{"formula": "iron(II) oxide", "sg": "C2/m", "xc": "PBE", "mean distance from the Fe site to its first shell of neighbours [Å]": 2.063}
{"formula": "Fe3Se4", "sg": "C2/m", "xc": "PBEsol", "mean distance from the Fe site to its first shell of neighbours [Å]": 2.469}